Crystal, Symmetry, System, experiment, Theory, Remark, Result
Pt2GeSi, Pm, "Sb substituting for Ge (site 3 of 4), 12.5% Sb", -, DFT (r2SCAN), -, "unit-cell parameter a 8.376 Å; lattice parameter b 3.666 Å; c lattice constant 8.371 Å; doped-site bond distance d_avg, averaged over the 8 nearest neighbours 2.786 Å; atomic volume change ΔΩ/Ω0 1.782 %"
marcasite-type nickel diarsenide, -, -, "a = 4.79 Å (oP6, on the paper's own axes), density = 7.09 g/cm³ (marcasite, from X-ray cell)", DFT (LDA), -, unit-cell parameter a 4.661 Å; lattice parameter b 5.701 Å; c lattice constant 3.518 Å; crystal density 7.408 g/cc; mean nearest-neighbour distance 2.307 Å; separation of the closest pair of atoms 2.307 Å
Ba2HfS4, I4/mmm, "La_Ba, 25% La", -, DFT (PBE), -, "unit-cell parameter a 4.985 Å; c lattice constant 15.30 Å; doped-site bond distance d_avg, averaged over the 9 nearest neighbours 3.223 Å; atomic volume change ΔΩ/Ω0 -2.767 %"
TaNbO5, Pmm2, "Hf_Nb (site 1 of 2), 1 in 4", -, DFT (PBE), -, "unit-cell parameter a 3.869 Å; lattice parameter b 7.469 Å; c lattice constant 6.284 Å; doped-site bond distance d_avg, averaged over the 5 nearest neighbours 2.073 Å; atomic volume change ΔΩ/Ω0 1.482 %"
Zr2N, P42/mnm, "P_N, 1 in 8", -, DFT (PBEsol), -, "unit-cell parameter a 5.434 Å; c lattice constant 3.331 Å; doped-site bond distance d_avg, averaged over the 6 nearest neighbours 2.446 Å; atomic volume change ΔΩ/Ω0 4.164 %"
BiSbSe3, -, "2D slab, under +1.5% of biaxial strain in its plane", -, DFT (PBEsol), -, unit-cell parameter a 4.114 Å; z_max − z_min of the atomic positions 6.800 Å
Sn2PtS2Se4, Cm, -, -, PBE+D3(BJ), -, unit-cell parameter a 12.99 Å; lattice parameter b 3.757 Å; c lattice constant 8.563 Å; crystal density 6.580 g/cc; mean nearest-neighbour distance 2.550 Å; lattice parameter β (conventional cell) 101.1 °
TaRe, Cmmm, -, -, DFT (LDA), -, unit-cell parameter a 3.145 Å; lattice parameter b 4.517 Å; c lattice constant 4.396 Å
MnFeSSe, Pmm2, -, -, rVV10, doubtful, unit-cell parameter a 3.595 Å; lattice parameter b 3.616 Å; c lattice constant 5.498 Å; crystal density 5.154 g/cc; mean nearest-neighbour distance 2.264 Å; mean interlayer distance 5.498 Å
ordered AlSe0.5S0.5, P3m1, -, -, PBE+D3(BJ), -, unit-cell parameter a 3.637 Å; c lattice constant 15.98 Å; crystal density 2.994 g/cc; mean nearest-neighbour distance 2.382 Å; mean interlayer distance 7.989 Å
silicon carbide, P63/mmc, -, "SiC (4H, P63mc): density = 3.16 g/cm³", DFT (PBEsol), -, unit-cell parameter a 2.859 Å; c lattice constant 4.743 Å; crystal density 3.966 g/cc; mean nearest-neighbour distance 2.032 Å; separation of the closest pair of atoms 2.032 Å
ordered In0.8Al0.2As, I-4m2, "Mg_In (site 1 of 2), 25% Mg", -, DFT (PBEsol), -, "unit-cell parameter a 4.169 Å; c lattice constant 30.85 Å; doped-site bond distance d_avg, averaged over the 4 nearest neighbours 2.638 Å; atomic volume change ΔΩ/Ω0 -0.995 %"
ordered PbSnS1.5Se0.5, R3m, -, -, DFT (r2SCAN), -, unit-cell parameter a 4.198 Å; c lattice constant 41.69 Å
hcp Li, P63/mmc, -, "a = 3.111 Å (alpha, hcp (Mg type), below 72 K), density = 0.544 g/cm³ (hcp, 78 K, X-ray diffraction)", DFT (PBEsol), -, unit-cell parameter a 3.052 Å; c lattice constant 4.975 Å; crystal density 0.574 g/cc; mean nearest-neighbour distance 3.048 Å; mean nearest-neighbour (NN) distance of lithium for a coordination number of 12 3.050 Å
Si2CO6, C2, "Sb substituting for Si, 25% Sb", -, DFT (PBEsol), -, "unit-cell parameter a 7.589 Å; lattice parameter b 5.000 Å; c lattice constant 5.312 Å; doped-site bond distance d_avg, averaged over the 4 nearest neighbours 1.995 Å; atomic volume change ΔΩ/Ω0 8.080 %"
In3Ga2P3As2, Cm, "Si substituting for P (site 3 of 3), 1 in 9", -, DFT (PBE), -, "unit-cell parameter a 13.80 Å; lattice parameter b 4.135 Å; c lattice constant 10.20 Å; doped-site bond distance d_avg, averaged over the 4 nearest neighbours 2.522 Å; atomic volume change ΔΩ/Ω0 0.396 %"